Calculated properties

A Ru interstitial defect in ordered Ga0.75Al0.25P (P-43m, no. 215) (an ordered alloy) was studied in HSE06 (remark: a lower state may be missing; less sure for a partly filled d or f shell; a charge may not be stable; this method missed its lab check), where its transition level above valence band (0/-1) equals 2.01 eV, its transition level below conduction band (0/-1) equals 0.28 eV, its transition level above valence band (-1/-2) equals 2.05 eV and its transition level below conduction band (-1/-2) equals 0.24 eV. Within rev-vdW-DF2, SiF3CH3 on the mixed silicon/titanium-terminated Ti5Si3 (0001) surface (remark: the program warned about an electronic state) is found to have a shortest bond from adsorbate Si to surface Ti of 2.66 Å, a shortest bond from adsorbate F to surface Ti of 2.04 Å, a C-H bond length within the adsorbate of 1.10 Å, a C-Si bond length within the adsorbate of 1.87 Å and a longest Si-F bond length within the adsorbate of 1.83 Å. Within HSE06-D3(BJ)//r²SCAN+rVV10, the etch step (*O)SiF3 + HF(g) + H2O(g) → *OH + H2O(g) + SiF4(g) (HF breaking the last Si-O back bond, with H2O as the proton's relay; once the site has reacted with 2 HF) on α-cristobalite SiO2(101) with 4.9 × 10¹⁴ NH2 cm⁻² (1.63 nm² cell) (remark: r2SCAN+rVV10 missed its lab check on barriers; a higher saddle may lie on the way; a lower path may exist; the saddle covers only a later part of the step; the saddle covers only part of the step; the surface is metastable, as it has a lower form) is found to have a reverse barrier (from the adsorbed products) of 0.39 eV. An F atom (bonded to C; F-C 1.33 Å) of intact adsorbed octafluorocyclobutane on clean AlN(10-10) (coverage 1.08 per nm²) was studied in HSE06 ΔSCF on r²SCAN+rVV10 geometries (remark: its lab check passed, but had no case like this; less sure, as electrons probably drifted into a level that the hole pulls down), where its core-level F 1s binding energy (from the vacuum level of the adsorbate-free surface, calibrated to one measured line) equals 694.33 eV. Within r²SCAN molecular dynamics, the recoil ejection of H from the surface of H-capped Si(111) (one H per top Si) after extra H uptake of 5.2 per nm² (kick along the outward normal to the H atom, which has 1 H-Si bond to the surface and is outermost, 1.15 nm² cell at 0 K, one trajectory after a recoil of 4.29 eV) is found to have a kinetic energy of the H along the normal (at 1.92 fs) of 3.72 eV, a kinetic energy of the H along the normal (at 4.08 fs) of 2.43 eV, a kinetic energy of the H along the normal (at 6.82 fs) of 1.11 eV, a kinetic energy of the H along the normal (at 11.21 fs) of 0.38 eV and a kinetic energy of the H along the normal (at 20.06 fs) of 0.05 eV. Within binary-encounter-Bethe (BEB) theory on Hartree-Fock orbitals with an ωB97M-V threshold, gaseous GeEt3 (name: triethylgermanium) (remark: this method missed its lab check) is found to have a peak total electron-impact ionization cross section of 20.5 Å². The etch step (*GeH)(*Si)2SiH + H(g) → (*GeH)(*Si)SiH2 + *Si• (H• breaking the Si-Si back bond) on Si0.5Ge0.5(100)-(2×1):H (one H per dimer atom) (at a site with one Si that starts bonded to H at 1.49, Si at 2.35, Si at 2.36 and Ge at 2.46 Å, whose 2.36 Å bond breaks, 1.22 nm² cell) was studied in r²SCAN+rVV10 (remark: not checked against measurements; one random arrangement of the alloy), where its reaction energy (from the separated reactants to the product) equals -1.02 eV. Within r²SCAN+rVV10, the band of the antisymmetric Ga-N stretch of N bonded to three Ga and Hf (the 2nd highest in wavenumber of 3 such; 2 modes per cell) at the reacting site after the step Hf(NMe2)4 → Hf(NMe2)3* + NMe2* on bare GaN(10-10) (1.0 nm² cell) (remark: the product may have lower forms) is found to have a harmonic wavenumber of the band's lowest mode of 599 cm-1, a harmonic wavenumber of the band's highest mode of 629 cm-1, a harmonic wavenumber (as seen by a field normal to the surface) of 601 cm-1 and a harmonic wavenumber (as seen by a field parallel to the surface) of 608 cm-1. Within r²SCAN, a W atom (bonded to 8 W at 2.51 to 3.32 Å and 2 Hf at 3.04 to 3.53 Å; 2.0 Å from the defect's centre; in the electrode's outer plane that the polarization points towards) at an O vacancy (2.0 Å into the orthorhombic Hf0.5Zr0.5O2 from the electrode's outer plane that the polarization points towards) in a stack of W(001)/Hf0.5Zr0.5O2/W(001) heterostructure with Hf0.5Zr0.5O2 in the orthorhombic phase (remark: one small model of the interface) is found to have a Bader charge of W (ground state) of -0.38 e. Within HSE06-D3(BJ) on r²SCAN+rVV10 geometries, one Se atom on free-standing graphene with a single C vacancy whose 3 rim atoms are replaced by N (remark: r2SCAN+rVV10 missed the one such barrier measured; bonds of the sheet break open; the atom probably desorbs more easily than it passes; partly strain, at r2SCAN+rVV10's lattice constant) is found to have a barrier to pass through the sheet from where it lands of 3.75 eV. The band of the O-H stretch of OH bonded to Ga (the lower in wavenumber of 2 such; one mode per cell) at the reacting site after the step O-GaMe2* + H2O → O-GaMe(OH)* + CH4 (earlier: GaMe3 binds at O-H and loses Me as CH4) on amorphous InGaZnO4 with 6.9 OH per nm² (1.2 nm² cell) was studied in rev-vdW-DF2 (remark: not checked against measurements; one small patch, and a learned potential made the glass; the product may have lower forms), where its infrared intensity (per cell, field normal to the surface) equals 6.3 km/mol. The F-F pair (F off-centre on a vacant Mo site) in Mo (Im-3m) (108-site supercell, 2.32 Å apart, on lattice sites 2.73 Å apart, sharing no host neighbours, each F beside 4 Mo) was studied in PBEsol on rescaled r²SCAN geometries (remark: the same calculation in r2SCAN missed its lab check on indium's pairs in Cu and Ag; may include binding to the vacancy beside F; the interaction reaches far, so further shells and periodic images may matter), where its binding energy (positive if they attract) equals 2.010 eV. One H2O molecule in non-crystalline Na2Si2O5 (at one cell's bottleneck, in a ring of 1 Na, 6 Si and 7 O atoms, centred 1.18 Å from the nearest atom of the undisturbed glass, closest contact H to O 1.43 Å, at the transition state) was studied in r²SCAN+rVV10 (remark: a learned potential made the glass; bonds of the glass change; for the intact gas, which may also react with the glass; one of the path's saddles is unconfirmed, so the barrier may be too low; a lower path may be missing), where its Bader charge of the molecule equals -0.09 e, its longest bond length in the molecule equals 1.043 Å, its largest displacement of an atom of the glass equals 1.10 Å and its strain energy of the glass equals 1.36 eV. One extra Ge atom in TiB2 (P6/mmm, no. 191) (having taken the site of one B, which it pushed off) was studied in r²SCAN, where its Bader charge of Ge equals -0.74 e, its magnetic moment of Ge equals 0 μB, its relaxation volume equals 20.5 Å³, its shortest Ge-B distance equals 1.94 Å and its shortest Ge-Ti distance equals 2.45 Å. (Sc, Cl)-codoped ZrO2 in the antipolar Pbca structure (3.12% cation and 1.56% anion substitution, respectively) (stress-free, one quasi-random Zr31ScO63Cl cell) was studied in LDA (remark: not checked against measurements), where its energy relative to the polar Pca21 phase equals -14.3 meV per formula unit. Within r²SCAN on r²SCAN+rVV10 geometries, a Cl atom (bonded to W, and to Al of the surface; Cl-W 2.72 Å, Cl-surface Al 2.27 Å) of intact adsorbed WOCl4 on clean NiAl(110) (coverage 1.08 per nm²) (remark: partly dissociated, with a bond stretched by over 18%) is found to have a Bader charge of Cl (ground state) of -0.76 e, a Bader charge of Cl (with the core hole, counting its charge) of -0.10 e and an adsorbate's gain of Bader electrons with the core hole (which overstates the charge transfer) of 0.54.